DFT results

r2SCAN meta-GGA predicts that HfSiS in P4/nmm has a mean atoms-in-molecules (AIM) basin volume for Hf of 12.6 Å³, a mean atoms-in-molecules (AIM) basin volume for Si of 17.0 Å³ and a mean atoms-in-molecules (AIM) basin volume for S of 20.3 Å³. GW (G0W0@r2SCAN) predicts that InSbS3 in Pnma has a calculated band gap E$_g$ of 2.28 eV. r2SCAN+U predicts that As$_4$Bi$_4$CoFe$_3$O$_{24}$ in P$\bar{1}$, #2 has an average Bader charge of Bi of 2.24 e, an average Bader charge of Co of 1.73 e, an average Bader charge of Fe of 1.97 e, an average Bader charge of As of 2.84 e and an average Bader charge of O of -1.16 e. r2SCAN meta-GGA predicts that BaMo6S8 in R-3 has a B of 60.1 GPa. r2SCAN+rVV10 gives the 193Ir Mössbauer resonance in IrLa$_4$Te$_3$ in Cmmm, #65 an iridium isomer shift referenced to metallic iridium of 3.32 mm/s. r2SCAN+rVV10 predicts that Tl3UNp2S6 in C2/m has an E$_{form}$ of -1.44 eV per atom. r2SCAN+U gives Ca$_2$Fe$_9$O$_{13}$ in C2/m, #12 a relative change in magnetic moment per unit volumetric strain, (dM/M)/(dV/V) of 0.12 and a B of 164 GPa. r2SCAN meta-GGA predicts that Ba2PdIr3O12 in R-3m has an oxygen 2p occupation number per atom of 4.9 and an occupied O 2p band centre relative to E$_F$ of -3.75 eV.